Simulation summary

compound & system & functional & remark & ΔEB(Zr 3d) relative to the same atom in the defect-free system [eV] \\
\hline
o-Hf0.5Zr0.5O2(100) on a-SiO2 & Zr atom (bonded to 6 O at 2.09 to 2.44 Å and 1 Cl at 2.45 Å; bonded to the added Cl; 1.8 Å into the orthorhombic Hf0.5Zr0.5O2 from the interface) at an O vacancy with added Cl (charge -1; 0.6 Å into the orthorhombic Hf0.5Zr0.5O2 from the interface) in a stack & r²SCAN ΔSCF on HSE06 geometries & atoms' shifts narrowly missed their lab check; one small model of the interface; the alloy is an ordered stand-in & -2.02 \\